First-principles data

We ran LAK on r²SCAN geometries on an In atom (bonded to 6 O at 2.12 to 2.23 Å) in a-In-Zn-O (cation ratio In:Zn = 5:1) (melt-quench model no. 7, without defects) (remark: such values missed their lab check, which had only other elements; a learned potential made the glass) and found that its ¹¹⁵In C_Q is 156 MHz.
We ran LAK on r²SCAN geometries on an In atom (with a share of the trapped electrons; neighbours O at 2.07, 2.19, 2.25 and 2.28 Å; nearest metal Ga at 2.68 Å; 1.69 Å from the defect) at an O vacancy (charge 0; the missing O was bonded to 2 In and 2 Ga; nearest metals In at 1.7 Å, Ga at 1.7 Å, In at 2.1 Å, Ga at 2.9 Å and Ga at 3.6 Å) in a-In-Ga-O (cation ratio In:Ga = 2:1) (remark: such values missed their lab check, which had only other elements; a learned potential made the glass; includes a lasting rearrangement of the glass) and found that its ¹¹⁵In C_Q is -288 MHz and its η (EFG) is 0.18.